Calculated properties

Crystal & Case & Theory & Remark & E_seg vs. substitutional solute in bulk Ir (E_seg < 0: segregation favored) [eV] \\
\hline
oxygen impurity at the CSL Σ5 (210)[001] symmetric tilt boundary in fcc iridium & most favorable interstitial site, 1 solute per 0.83 nm² of boundary & r²SCAN & this method missed its lab check & -1.36 \\